DFT results

We ran r2SCAN on wurtzite GaN with 25% Sr and 25% Si on the cation sublattice (single-domain, fully relaxed Ga24Sr12Si12N48 supercell, one special quasi-random structure) (remark: not checked against measurements) and found that its piezoelectric tensor component e31 is -0.34 C m⁻², its piezoelectric tensor component e15 is -0.23 C m⁻² and its effective piezoelectric stress coefficient e31,f of a clamped film is -0.17 C m⁻².
We ran HSE06 on polar o-Hf0.5Zr0.5O2 with 6.25% of the cations replaced by Ag and 4.69% of the O sites left vacant as compensation (fully relaxed (zero stress), one Hf15Zr15Ag2O61 SQS realization, single ferroelectric domain, Voigt axes 1 ∥ long lattice vector and 3 ∥ P counted from fluorite) (remark: not checked against measurements) and found that its piezoelectric tensor component e31 is 0.51 C m⁻², its piezoelectric tensor component e32 is -1.37 C m⁻², its piezoelectric tensor component e15 is 0.26 C m⁻² and its piezoelectric tensor component e24 is 0.79 C m⁻².
We ran r2SCAN+rVV10 on polar o-HfO2 with 6.25% of the cations replaced by Ba and 3.12% of the O sites left vacant as compensation (one Hf30Ba2O62 quasi-random supercell as a single-domain (111) film, equibiaxial strain of +2%, Voigt axes set with 1 on the long axis and 3 on the polarization vector counted from the fluorite structure) (remark: not checked against measurements) and found that its piezoelectric tensor component e31 is -1.59 C m⁻², its piezoelectric tensor component e32 is -2.06 C m⁻², its piezoelectric tensor component e15 is -0.07 C m⁻² and its piezoelectric tensor component e24 is 0.44 C m⁻².
We ran r2SCAN on polar orthorhombic (Pca21) Hf0.5Zr0.5O2 with La on 9.38% of the cation sites and V on 9.38% of the cation sites (fully relaxed (zero stress), one Hf13Zr13La3V3O64 SQS realization, single ferroelectric domain, Voigt axes 1 ∥ long lattice vector and 3 ∥ P counted from fluorite) (remark: not checked against measurements; the polar phase is strongly distorted) and found that its piezoelectric tensor component e31 is -4.48 C m⁻², its piezoelectric tensor component e32 is -3.33 C m⁻², its piezoelectric tensor component e15 is -0.55 C m⁻² and its piezoelectric tensor component e24 is 0.74 C m⁻².